First-principles data

Crystal & Space group & System & Method & Energy difference ΔE with respect to the unstrained lattice [meV atom⁻¹] & Stress along the uniaxial loading direction (positive for tension) [GPa] \\
\hline
silicon ditelluride & I$\bar{4}$2d & -1.6% [001] uniaxial strain & r²SCAN & 0.336 & -0.197 \\